Task: estimate the HSE06 on r2SCAN geometries result for a Zn atom (bonded to 4 O; 2.79 Å from the defect) at interstitial H (charge +1; as a hydroxyl; nearest metals Zn at 2.5 Å, In at 2.6 Å, Ga at 2.6 Å, Zn at 2.6 Å and Zn at 2.8 Å) in amorphous InGaZnO4 of low density (4.75 g/cm³) (remark: such values missed their lab check; a learned potential made the glass; includes a lasting rearrangement of the glass; the sign means little, as η is near 1).
Answer: C_Q (e²qQ/h) of ⁶⁷Zn -35.9 MHz